First-principles data

r2SCAN, from the optical spectrum gives Mn3B [Cmcm] a plasma energy of the free electrons of 1.90 eV. r2SCAN+rVV10 predicts that Cs3ErF6 [C2/m] has a volume of 22.9 Å³/atom. r2SCAN+U predicts that Ca4CoO6 [R-3c] has a shear modulus of 70 GPa and a Young's modulus of 176 GPa. r2SCAN+rVV10 predicts that Na3TeF [Pm-3m] has a volume of 20.0 Å³/atom. r²SCAN gives Gd6MnPo2 [P-62m] an energy of formation of -0.60 eV/atom. r²SCAN gives Fe2Ga3 [P-3m1] a shear modulus of 61 GPa and a Young's modulus of 153 GPa. Eliashberg theory (on r2SCAN's linear response, with PBEsol's spin-orbit correction) predicts that Ta3NbC4 [Cmmm] has a Sommerfeld coefficient γ in r2SCAN, with any correction for spin-orbit coupling of 11.12 mJ/(mol K²), a superconducting temperature by anisotropic Eliashberg theory in r2SCAN, with any correction for spin-orbit coupling of 11.9 K, an electron-phonon coupling λ of 0.93, a superconducting temperature by isotropic Eliashberg theory of 11.9 K, a spread of the superconducting gap over the Fermi surface in r2SCAN, with any correction for spin-orbit coupling of 25 % and a London penetration depth without defects in r2SCAN, with any correction for spin-orbit coupling of 37 nm. r2SCAN+rVV10 gives BaPb3Te4 [R-3m] a bulk modulus of 41 GPa. HSE06 predicts that Cu2HgGeTe2Se2 [C2] has a computed least direct gap of 0.42 eV and a computed band gap with spin-orbit coupling of 0.31 eV. r2SCAN+rVV10 gives AgNbS2 [P63/mmc] an energy of formation of -0.95 eV/atom. r²SCAN predicts that BaSiP2 [C2/c] has a net moment of 0.00 μB/atom. r2SCAN's bands fitted to HSE06's (with spin-orbit coupling) gives Mg2ZnTe3 [Cc] a band gap of the bands used, in HSE06 with spin-orbit coupling of 2.57 eV. PBEsol predicts that TiCu [P4/nmm] has a shear modulus of 44 GPa and a Young's modulus of 119 GPa. Experiment gives TiCu (amorphous) a Young's modulus of 98.6 GPa (metallic glass). r²SCAN gives a (0001) slab of RhCu4 [R-3m] a work function of 4.73 eV. r2SCAN with independent particles and r2SCANh's gap, at long wavelengths predicts that Sn4GeTe4Se [R3m] (gap: own, wavelength: 589, thickness: 500) has a long-wave refractive index by independent particles of 5.20 and a long-wave birefringence by independent particles of 0.235. r2SCAN0 gives cubic KY3F10 a computed band gap of 10.35 eV. HSEsol predicts that MgZn2Se3 [Cc] has a computed band gap of 2.72 eV. r²SCAN predicts that a (010) slab of LiB6C [Amm2] has an ionization energy of 3.89 eV. r²SCAN gives a (0001) slab of Ti5GaSb3 [P63/mcm] a work function of 3.64 eV. r²SCAN gives defect chalcopyrite CdGa2S4 a density of 3.95 g/cm³, an energy above competing phases of -30 meV/atom and a cohesive energy of 3.50 eV/atom. Measurements on it find a density of 4.03 g/cm³ (defect chalcopyrite). QSGW predicts that Mg2TeSe [R3m] has a least direct gap by QSGW of 4.01 eV. HSE06 predicts that Rb2GeS3 [C2/m] has a computed least direct gap of 3.48 eV. strained cells' levels (r2SCAN, without spin-orbit coupling) predicts that Mg2PbGeP4 [I-4] has an electrons' deformation potential of 1.1 eV. r2SCAN+rVV10 gives the (0001) surface of Ni3InSnSe2 [R-3m] (no spin) a surface energy of 0.71 J/m2.